Calculated properties

With r2SCAN meta-GGA, we obtain for SrFe2ZrO6 [P4/mmm] (remark: doubtful: it includes the strain energy of another functional's geometry) a formation enthalpy of -2.21 eV atom⁻¹. Calculations on RuPtMn2 [F-43m] with AM05 (remark: not the ground state; doubtful: it includes the strain energy of another functional's geometry) yield a formation enthalpy of 0.27 eV atom⁻¹. With DFT (PBEsol), we obtain for Hf5P5O2 [C2/m] a first-shell ⟨d⟩ at the P site of 2.596 angstrom. With DFT (PBEsol), we obtain for Rb4RhAuC4 [P-3m1] (remark: doubtful) a directionally averaged hole effective mass (harmonic mean) of 0.828 m_0. Calculations on 4H-CdTe [P63mc] with DFT (PBEsol) yield a lowest Γ-point phonon frequency excluding acoustic modes (imaginary reported as negative) of 23.14 cm^-1. With PET-MAD-S 1.6 (machine-learned potential), we obtain for BaSrZr2O6 [P4/mmm] (-1.5% (001) biaxial strain) an E_strain of 7.739 meV atom⁻¹ and a mean in-plane normal stress in the tension-positive convention of -5.886 GPa. Calculations on a nanosheet of HfBiCl (biaxial strain ε∥ = +3%) with DFT (PBE) yield a density of states within about 0.2 eV of the Fermi energy of 0.607 states/eV per atom and a mean in-plane 2D stress (positive = tensile) of 2.590 N/m. Calculations on BaFe2P2O8 [P-1] (uniaxial strain ε = +1.6% along [010]) with LDA+U yield a magnetization M of 0.62 μ_B/atom. With r2SCAN meta-GGA, we obtain for hcp elemental sodium a density of states within about 0.2 eV of the Fermi energy of 0.456 states/eV per atom and an average Fermi velocity of 10.92 10⁵ m/s. With PET-MAD-S 1.6 (machine-learned potential), we obtain for CrMoO6 [Cmmm] a lowest Γ-point phonon frequency excluding acoustic modes (imaginary reported as negative) of -595.7 cm^-1. With PET-OMat-S (machine-learned potential), we obtain for NiCuIn3 [P3m1] (uniaxial strain ε = -1.5% along [1-100]) an E_strain of 1.006 meV atom⁻¹ and a uniaxial stress (+ tensile, − compressive) of -1.171 GPa. Calculations on Ag2AuSn [Fm-3m] with DFT-LDA yield a density of states within about 0.2 eV of the Fermi energy of 0.269 states/eV per atom and an average Fermi velocity of 11.15 10⁵ m/s. Calculations on Sr2PdWO6 [Fm-3m] (on the lattice of Sr2NiWO6) with r2SCAN meta-GGA yield a density of states within about 0.2 eV of the Fermi energy of 0.277 states/eV per atom. With DFT (PBEsol), we obtain for BaAg2ZrTe4 [Cmm2] (remark: without LO-TO splitting) an ω_max(Γ) of 245 cm^-1. With rigid-ion Morse (force field), we obtain for BaSrTi2O6 [P4/mmm] (-1.5% biaxial strain in the (110) plane, other dimensions held) an E_strain of 7.378 meV atom⁻¹ and a mean in-plane normal stress in the tension-positive convention of -6.562 GPa. With PET-OMat-S (machine-learned potential), we obtain for TiRu3Al2 [P-3m1] an elastic stiffness coefficient c44 of 88.37 GPa, a Poisson's ratio from the Hill-averaged bulk and shear moduli of 0.301, a longitudinal wave velocity of the polycrystalline aggregate of 6.309 km/s, a speed of sound (shear waves, polycrystal) of 3.368 km/s and an elastic Debye temperature θD of 465.4 K. Calculations on ZrTi3O8 [C2/m] (12 GPa) with r2SCANh yield a calculated energy band gap of 3.41 eV. With DFT-LDA, we obtain for rutile germanium(IV) oxide [P42/mnm] a density of 6.295 g cm⁻³, an avg. NN distance rNN of 1.875 angstrom, a lattice parameter a of 4.384 angstrom, a lattice parameter c of 2.872 angstrom and an average nearest-neighbor distance at the 6-coordinate Ge site of 1.881 angstrom. Measurements on it find a density of 6.239 g/cm³ (tetragonal, 298 K) and a = 4.396, c = 2.863 Å (tetragonal). With HSEsol, we obtain for Sc2InN3 [P-3m1] (+3% (0001) biaxial strain) a calculated energy band gap of 2.15 eV. Calculations on RuCo4Si10 [C2/m] (4 GPa) with WC yield a calculated energy band gap of 0.00 eV. With DFT (PBEsol), we obtain for Sr2ScAsO6 [P4/mmm] a density of 5.307 g cm⁻³, an avg. NN distance rNN of 2.059 angstrom, a lattice parameter a of 3.976 angstrom, a lattice parameter c of 7.742 angstrom and an average nearest-neighbor distance at the 6-coordinate As site of 1.905 angstrom. With DFT (PBEsol), we obtain for fluorite-type niobium dihydride a density of states within about 0.2 eV of the Fermi energy of 0.323 states/eV per atom and an average Fermi velocity of 5.498 10⁵ m/s. With DFT (PBE), we obtain for Ge3Si3N8 [Pm] (+2.4% biaxial strain in the (100) plane, other dimensions held) (remark: doubtful) an E_strain of 18.01 meV atom⁻¹. Calculations on RuMo2Si6 [P-3m1] (at 3 GPa) with r2SCAN meta-GGA yield a V/N of 15.1 A^3/atom.